Calculated properties

GaN, (F_i + Mn_Ga) complex, charge -1, spin 2, about Cs symmetry, nucleus: Ga with 4 N at 1.89 to 1.96 Å, 3.22 Å from the atom with the most spin, mean of 2 alike by PBEsol on HSE06 geometries (remark: the isotropic part lacks core polarization) → A_iso(⁶⁹Ga) 13.0 MHz, axial hyperfine coupling constant b of ⁶⁹Ga (with A∥ = a + 2b) 0.75 MHz